r2SCAN meta-GGA gives diffusion of the Ru vacancy along the Σ9 (221)[1-10] symmetric tilt grain boundary in CsCl-type RuAl (remark: not checked against measurements) a defect formation energy at the boundary minus that of the same defect in bulk RuAl of -0.76 eV.